First-principles data

| Crystal | Symmetry | Case | Functional | Theoretical minimum direct energy gap [eV] |
|---|---|---|---|---|
| monoclinic Au$_{2}$N$_{2}$C$_{2}$SO | Pm | +3% biaxial strain in the (001) plane | r2SCAN+D4 | 2.520 |
| Pb2Nb2O7 | Cmc21 | - | HSE06 hybrid DFT | 4.069 |
| tetragonal NbAlO$_{4}$ | I-4m2 | started as Imm2 | DFT (PBEsol) | 1.877 |
| hexagonal MgNaAs | P-6m2 | - | MN12-SX | 1.478 |
| rhombohedral Al$_{4}$MgAs$_{4}$Se | R3m | - | HSE06 hybrid DFT | 2.446 |
| BaCN2 | R-3m | - | SCAN+rVV10 | 4.044 |
| tetragonal PbLi$_{2}$GeSe$_{4}$ | I-42m | - | r2SCAN meta-GGA | 2.038 |
| AlB2N3 | P3m1 | +1% uniaxial strain along [11-20], other dimensions held | M06-2X | 8.776 |